Fe₃ZnAl₄ [P4/mmm], Hg-on-Zn substitution (Hg_{Zn}), 1 in every 4 substituted by DFT (PBEsol) (remark: doubtful) => spin polarization near E_F -8.13 %
FeSb₂O₆ [P4₂/mnm], (100) surface, 7.0 Å thick film by DFT (PBEsol) (remark: doubtful) => spin polarization near E_F -51.62 %
FeIn₂O₄ [I4₁/amd] by r2SCAN meta-GGA => spin polarization near E_F -90.26 %, maximum atom-resolved spin moment 3.516 μB
SrMoF6 [I4/m], (110) surface, 13.0 Å film by BEEF-vdW => spin polarization near E_F 39.63 %, maximum atom-resolved spin moment 1.685 μB
CoPtNi₂ [I4/mmm], (100) surface, 5.4 Å thick film by r2SCAN meta-GGA => spin polarization near E_F -67.37 %, maximum atom-resolved spin moment 2.141 μB
RuCo₂NiAl₄ [C2], Cu-on-Ni substitution (Cu_{Ni}), 1 in every 4 substituted by vdW-DF2 (remark: doubtful: the run may have ended in a false, metastable or unconverged electronic or spin state) => spin polarization near E_F 2.21 %, total magnetization of the cell 0.607 μB, maximum atom-resolved spin moment 0.143 μB
MnAuAg [I4mm], (110) surface, 11.8 Å thick film by MS-PBEl => spin polarization near E_F -25.59 %, maximum atom-resolved spin moment 4.297 μB
KRuPb₂O₆ [P2₁/c], (010) surface, 9.4 Å thick film by r2SCAN meta-GGA (remark: doubtful) => spin polarization near E_F 49.73 %